Simulation summary

[DFT (r2SCAN)] a-InGaZnO4 (low density, 5.53 g/cc), O atom (bonded to 2 Ga and 1 Zn; 2.88 Å from the defect) at interstitial H (charge -1; as H on metal; nearest metals Zn at 1.7 Å, In at 1.9 Å, Ga at 3.1 Å, Ga at 3.4 Å and Zn at 3.4 Å) (remark: such values missed their lab check; a learned potential made the glass; usually not the lowest form at this charge): ¹⁷O C_Q = 5.56 MHz, asymmetry parameter η of the electric field gradient tensor = 0.50